formula  case  functional  result
the reactant complex of the gas-phase ligand exchange BCl3 + Si(CH3)3(N(CH3)2) → BCl2N(CH3)2 + SiCl(CH3)3  singlet  ωB97X-D3(BJ)  r_Si–Cl (bond formed during the reaction) 3.29 Å; Si–Cl Mayer BO (bond made in the reaction) 0.06
transition state of the gas-phase ligand exchange InCl3 + Si(CH3)3(N(CH3)2) → In(N(CH3)2)Cl2 + SiCl(CH3)3  singlet-state reaction  ωB97X-D3(BJ)  Si-Cl distance (forming bond) 2.28 Å; Mayer bond order of the developing silicon–chlorine bond 0.71
reactant adduct in the vapor-phase ligand-exchange step ScCl3 + SiF4 → ScCl2F + SiClF3  singlet spin state  ωB97X-D3(BJ)  r_Si–Cl (bond formed during the reaction) 3.45 Å; Si–Cl Mayer BO (bond made in the reaction) 0.05
encounter complex of SiCl(CH3)3 and GeH2 preceding the gas-phase insertion that yields CH3Si(CH3)2GeH2Cl  singlet spin state  ωB97X-D3(BJ)  Si-Cl internuclear distance for the bond broken in going from reactants to products 2.12 Å; silicon-chlorine bond order from Mayer analysis for the bond that the reaction breaks 0.91; r_Si–Ge (bond formed during the reaction) 3.84 Å; Si–Ge Mayer BO (bond made in the reaction) 0.03; r_Ge–Cl (bond formed during the reaction) 2.62 Å; Ge–Cl Mayer BO (bond made in the reaction) 0.32
reactant complex of the gas-phase oxidative addition NbCp(CO)3 + SiH2Cl2 → Nb(SiH2Cl)CpCl(CO)3  singlet spin state  ωB97X-D3(BJ)  Si-Cl internuclear distance for the bond broken in going from reactants to products 2.09 Å; silicon-chlorine bond order from Mayer analysis for the bond that the reaction breaks 1.09; r_Nb–Si (bond formed during the reaction) 2.59 Å; Nb–Si Mayer BO (bond made in the reaction) 0.71; r_Nb–Cl (bond formed during the reaction) 3.85 Å; Nb–Cl Mayer BO (bond made in the reaction) 0.03
the reactant complex of the gas-phase ligand exchange ZrH3Cl + SiH4 → ZrH4 + SiH3Cl  singlet  ωB97X-D3(BJ)  r_Si–Cl (bond formed during the reaction) 4.86 Å; Si–Cl Mayer BO (bond made in the reaction) 0.00
the transition state of the gas-phase ligand exchange SiCl2(CH3)2 + Al(CH3)3 → SiCl(CH3)3 + Al(CH3)2Cl  singlet path  ωB97X-D3(BJ)  r_Si–Cl (breaking bond) 2.38 Å; MBO of the breaking Si–Cl bond 0.59; r_Al–C (breaking bond) 2.13 Å; MBO of the breaking Al–C bond 0.49; Si-C distance (forming bond) 2.15 Å; Mayer bond order of the developing silicon–carbon bond 0.69